Simulation summary

formula & symmetry & case & method & remark & result \\
\hline
YSc2Ga2N5 & Imm2, orthorhombic & -0.8% uniaxial strain along [001] & r²SCAN+D3(BJ) & - & mh* (harmonic average over directions) 0.440 m₀; ΔE vs. the undeformed cell 0.780 meV per atom; σ (uniaxial, tension positive) -2.814 GPa \\
BaSrTi2O6 & Pmm2, orthorhombic & at 3 GPa & GLLB-SC & doubtful & mh* (harmonic average over directions) 1.416 m₀ \\